Simulation summary

DFT (r2SCAN) predicts that Be replacing Ga at a mixed edge–screw threading dislocation with an a+c Burgers vector in hexagonal GaN (gallium mononitride) (space group P6₃mc) (slip vector 1/3⟨11-23⟩, slip plane (11̄00), line sense [0001], minimum-energy core found, single defect in a cell 10.4 Å long along the line) has a nearest-neighbour distance of Be in the bulk, charge state -1 of 1.83 Å and a Löwdin charge of Be in the bulk, charge state -1 of 1.56 e.